Formula	Symmetry	Case	Method	Remark	Net spin moment of the cell [μB]	Largest spin moment on one atom [μB]
HfPtS$_2$Se$_2$	P3m1	As-for-Se substitution (next to 3 Pt), 1 of 8 replaced	HSE06+D3(BJ)	doubtful	0.500	0.099